formula & symmetry & system & functional & result \\
\hline
RbErS$_{2}$ & R$\bar{3}$m, #166 & at p = 4 GPa & GGA-PBEsol & largest atomic spin magnetic moment 2.721 Bohr magnetons \\
Co$_{3}$RuNi$_{4}$ & P4/mmm, #123 & - & GGA-PBEsol & mean atomic volume 11 Å³ per atom \\
Co$_{6}$HfZrTiSi$_{6}$ & Fmm2, #42 & - & r²SCAN & computed energy gap 0.0 eV \\
Li$_{2}$CdSiS$_{2}$Se$_{2}$ & Cc, #9 & - & vdW-DF-C09 & computed smallest valence-to-conduction band gap at the same k-point 2.019 eV \\
AgIrPt$_{4}$Al$_{8}$ & P2/m, #10 & - & GGA-PBEsol & mean atomic volume 15 Å³ per atom \\
Cu2ZnTiS2Se2 & Ama2 & - & PET-OMat-S (machine-learned potential) & G$_{H}$ 17.23 GPa; modulus of elasticity (Hill average) 47.33 GPa; Γ-point frequency of the computational cell's topmost phonon branch 397.9 cm^-1; energy per atom referenced to the Fmm2 atomic arrangement 60.95 meV per atom; VRH Poisson's ratio 0.374; polycrystalline longitudinal elastic wave velocity v$_{l}$ 4.309 km/s \\
PbGeS2 & P4/mmm & - & GAM & mean atomic volume 26 Å³ per atom \\
La$_{2}$Cu$_{2}$O$_{5}$ & Pbam, #55 & - & r²SCAN & density of electronic states g(E) within roughly 0.4 eV on either side of the Fermi level 0.240 states/eV per atom \\